{"formula": "Sn3ZnO4", "case": "2D slab", "xc": "GGA-PBEsol", "lattice constant a [Å]": 4.008, "lattice parameter b [Å]": 7.283, "⟨dNN⟩ [Å]": 2.086, "out-of-plane distance between the outermost atoms [Å]": 2.392, "average distance from Zn to its 4 nearest neighbors [Å]": 1.997}
{"formula": "CrSeTe", "sg": "P3m1", "case": "2D slab, 3 layers", "xc": "vdW-DF-cx", "electronic density of states near the Fermi level (within about 0.2 eV) [states/eV per atom]": 0.516, "DOS spin polarization near EF [%]": 61.13, "highest spin moment of any atom [μ_B]": 2.614}
{"formula": "Mg5ZnO6", "sg": "C2/m", "case": "(1 0 0) facet, 6.4 Å film", "xc": "GGA-PBEsol", "electron affinity χ [eV]": 2.31}
{"formula": "ordered Pt2Ge0.25Si0.75", "sg": "Pm", "xc": "GGA-PBE", "electronic density of states near the Fermi level (within about 0.4 eV) [states/eV per atom]": 0.186}